Simulation summary

We ran DFT (r2SCAN) on orthorhombic In2LaSr3 (Pmc2_1, #26) and found that its μ_0M_s is 0.012 T and its P(E_F) is -7 %. We ran r²SCAN+U+rVV10 on Rb2NiCl7 (C2/c) and found that its Rb 4p orbital occupancy per atom is 6.0, its band center ε_4p − E_VBM of occupied Rb states is -8.87 eV, its Ni 3d orbital occupancy per atom is 8.2, its band center ε_3d − E_VBM of occupied Ni states is -3.24 eV, its Cl 3p orbital occupancy per atom is 5.4 and its band center ε_3p − E_VBM of occupied Cl states is -1.71 eV. We ran r²SCAN+rVV10 on monoclinic TaOI2 (C2/m, #12) and found that its hole effective mass along the c axis is 0.82 m_0, its hole effective mass perpendicular to the bc plane is 2.5 m_0 and its hole effective mass along the b axis is 22 m_0. When La6Co2Ga (Immm) is calculated with DFT (r2SCAN), the interband contribution to ε_2 at 0.5 eV is 73, the interband contribution to ε_2 at 0.75 eV is 61, the interband contribution to ε_2 at 1 eV is 51, the interband contribution to ε_2 at 1.25 eV is 40, the interband contribution to ε_2 at 1.5 eV is 32 and the interband contribution to ε_2 at 2 eV is 23. We ran DFT (r2SCAN) on V3W2Mo (Cmmm) and found that its interband contribution to ε_2 at 0.5 eV is 59, its interband contribution to ε_2 at 0.75 eV is 31, its interband contribution to ε_2 at 1 eV is 30, its interband contribution to ε_2 at 1.25 eV is 30, its interband contribution to ε_2 at 1.5 eV is 31 and its interband contribution to ε_2 at 2 eV is 25. When cubic Rh2MnTe4 (Fd-3m, #227) is calculated with r²SCAN+rVV10 shifted to the HSE06 gap, the direct absorption coefficient at 589 nm is 80 per μm and the theoretical maximum power conversion efficiency of a 0.5 μm thick solar cell from direct absorption is 15.2 %. We ran DFT (r2SCAN) on rhombohedral PbZrB2O6 (R-3c, #167) and found that its in-plane (ab) hole effective mass is 3.2 m_0 and its hole effective mass along the c axis is 3.1 m_0. We ran r²SCAN+U on tetragonal NiMgF4 (I4_1md, #109) and found that its avg. Bader charge (Mg) is 1.80 e, its avg. Bader charge (Ni) is 1.51 e and its avg. Bader charge (F) is -0.83 e. When tetragonal PtCoTi2 (P4/mmm, #123) is calculated with DFT (r2SCAN), the d ln μ/d ln V of the magnetic moment μ is 2.91 and the modulus of hydrostatic compression is 171 GPa. We ran r²SCAN+rVV10 on C14H18N2O3S (P-1) and found that its zz component of the S electric-field-gradient tensor in its principal axis system is -20.7 ×10²¹ V/m², its EFG asymmetry parameter η at the S site is 0.94, its unsigned quadrupole coupling constant (QCC) of S is 34.7 MHz and its highest nuclear quadrupole resonance frequency of sulfur is 19.7 MHz. When RbCdRhCl6 (P312) is calculated with r²SCAN+rVV10, the avg. Bader vol. (Rb) is 28.5 Å3, the avg. Bader vol. (Cd) is 16.0 Å3, the avg. Bader vol. (Rh) is 13.2 Å3 and the avg. Bader vol. (Cl) is 30.1 Å3. When tetragonal Al4Zn3AgY2 (P-4m2, #115) is calculated with DFT (r2SCAN), the Drude plasma energy ħΩ_p is 4.88 eV, the Fermi-surface rms average of v_F is 7.34 ×10⁵ m/s, the ρ_0λ product is 15.9 ×10⁻¹⁶ Ω m², the smallest intraband plasma frequency is 4.73 eV, the plasma frequency along the direction where it is highest is 4.96 eV and the ρλ along the most favorable axis is 15.3 ×10⁻¹⁶ Ω m².